DFT results

- calcium indate in Fd-3m, #227, Pm<sub>Ca</sub> defect: r2SCAN with HSE06 band edges (remark: further charges may be stable; 4f levels left out) (0/1+) defect level above the top of the valence band 3.51 eV, (0/1+) defect level below the bottom of the conduction band 0.05 eV